r²SCAN+D3(BJ) run on ZrGe₂S₃Se₃ [Cm, #8] finished: average Ge-site bond length (6 nearest neighbors) = 2.506 angstrom